Computed values

Q: What does r2SCAN give for a (101̄0)-oriented Zr₂Ni₄ZnAl surface in P3̄m1, trigonal (7.0 Å slab)?
A: The average nearest-neighbor distance is 2.419 Å, the extent of the slab's atomic coordinates along the surface normal is 5.586 Å and the min. internuclear distance is 2.363 Å.

Task: estimate the r2SCAN result for a (110)-oriented BaPtPdAl₂ surface in Cmme, orthorhombic (4.5 Å slab).
Answer: average nearest-neighbor distance 2.585 Å, extent of the slab's atomic coordinates along the surface normal 3.552 Å and min. internuclear distance 2.438 Å

Q: What does PBEsol give for a (010)-oriented W₂CoNi surface in C2/m, monoclinic (8.3 Å slab)?
A: The average nearest-neighbor distance is 2.483 Å, the extent of the slab's atomic coordinates along the surface normal is 6.688 Å and the min. internuclear distance is 2.428 Å.

Task: estimate the HSE06 result for a (100)-oriented Tl₂HgSnTe₄ surface in I4̄2m, tetragonal (8.4 Å slab).
Answer: average nearest-neighbor distance 2.928 Å, extent of the slab's atomic coordinates along the surface normal 7.431 Å and min. internuclear distance 2.750 Å

Q: What does PBEsol give for a (101̄0)-oriented UIrAl surface in P6̄2m, hexagonal (5.9 Å slab)?
A: The average nearest-neighbor distance is 2.624 Å, the extent of the slab's atomic coordinates along the surface normal is 4.690 Å and the min. internuclear distance is 2.519 Å.

Q: What does r2SCAN give for a (110)-oriented Cs₂Pt₃Te₄ surface in Fmmm, orthorhombic (9.0 Å slab)?
A: The average nearest-neighbor distance is 2.868 Å, the extent of the slab's atomic coordinates along the surface normal is 7.524 Å and the min. internuclear distance is 2.504 Å.

Q: What does PBEsol give for a (110)-oriented zircon-type ytterbium orthovanadate surface (7.4 Å slab)?
A: The average nearest-neighbor distance is 1.794 Å, the extent of the slab's atomic coordinates along the surface normal is 6.931 Å and the min. internuclear distance is 1.697 Å.

Task: estimate the r2SCAN result for a (010)-oriented CrPd₂Au₆ surface in C2/m, monoclinic (4.0 Å slab) (remark: not the ground state).
Answer: average nearest-neighbor distance 2.743 Å, extent of the slab's atomic coordinates along the surface normal 2.076 Å and min. internuclear distance 2.659 Å